Crystal	Space group	Functional	Remark	Calculated energy band gap [eV]
orthorhombic Cs2ZnTe2	Ibam	r²SCAN+rVV10	-	2.60
Ac2U2O7	Fd-3m	HSE06	-	1.71
monoclinic AsIF3	Pc	HSE06	-	0.00
monoclinic FePd2Se6	C2/m	HSE06	-	0.00
Bi3OTe3	P63/m	HSE06	-	0.00
orthorhombic NaCuUS3	Cmcm	HSE06	-	2.22
tetragonal Ca2YW2O8(AsO4)	I41/a	GW (G₀W₀@r²SCAN)	-	6.30
Tl3Ce2NdS6	C2/m	r²SCAN+rVV10	4f levels left out	0.81